## CaGaN (P4/nmm)
r2SCAN results
small-sphere absorption in water over the 400–700 nm range: 28 μm²/μm³
small-sphere absorption in water over the 700–1350 nm range: 6.6 μm²/μm³

## Sc2RuGa2 (C2/m, #12)
r2SCAN results
small-sphere absorption in water over the 400–700 nm range: 15 μm²/μm³
small-sphere absorption in water over the 700–1350 nm range: 4.5 μm²/μm³

## Mg4In15Ga (P4/mmm)
r2SCAN results
small-sphere absorption in water over the 400–700 nm range: 3.4 μm²/μm³
small-sphere absorption in water over the 700–1350 nm range: 0.76 μm²/μm³

## La3In4Al2 (C2/m)
r2SCAN results
small-sphere absorption in water over the 400–700 nm range: 16 μm²/μm³
small-sphere absorption in water over the 700–1350 nm range: 4.3 μm²/μm³

## SrYPd2Al4 (Amm2, #38)
r2SCAN results
small-sphere absorption in water over the 400–700 nm range: 20 μm²/μm³
small-sphere absorption in water over the 700–1350 nm range: 7.0 μm²/μm³

## LaNi9Si3 (C2/m)
r2SCAN results
small-sphere absorption in water over the 400–700 nm range: 18 μm²/μm³
small-sphere absorption in water over the 700–1350 nm range: 4.5 μm²/μm³

## Zr5Ga2Si2 (Cmce, #64)
r2SCAN results
small-sphere absorption in water over the 400–700 nm range: 14 μm²/μm³
small-sphere absorption in water over the 700–1350 nm range: 5.2 μm²/μm³

## PtCu3Zn4 (Pmma)
r2SCAN results
small-sphere absorption in water over the 400–700 nm range: 28 μm²/μm³
small-sphere absorption in water over the 700–1350 nm range: 1.8 μm²/μm³